Simulation summary

Q: What does HSE give for Y₄NpS₅ in I4/mmm?
A: The calculated band-gap energy is 0.00 eV.

Q: What does HSE give for Li2ZnSiSe4 in Pc?
A: The calculated band-gap energy is 3.76 eV.

Q: What does r²SCAN give for Fe₃RuRh₆ in P2₁/m?
A: The calculated band-gap energy is 0.00 eV.

Q: What does HSE give for C₁₃H₁₇N₃O₄ in P-1?
A: The calculated band-gap energy is 3.24 eV.

Q: What does HSE give for Hg₂AuAlSe₄ in I-42m?
A: The calculated band-gap energy is 0.39 eV.

Task: estimate the HSE result for Hf₅S₈ in R-3m.
Answer: calculated band-gap energy 0.00 eV

Task: estimate the HSE result for SrAgCdF₆ in C2.
Answer: calculated band-gap energy 2.90 eV

Q: What does HSE give for Sc₇Cl₁₀ in C2/m?
A: The calculated band-gap energy is 0.53 eV.